Calculated properties

* Hf3Si3N8 [No. 44], external pressure of 16 GPa: DFT (LDA) me* 0.88 m_e
* FeCoB2 [No. 31]: PET-OMat-S (machine-learned potential) wavenumber of the lowest-lying optical phonon at the Brillouin zone centre (negative if imaginary) 188.8 cm^-1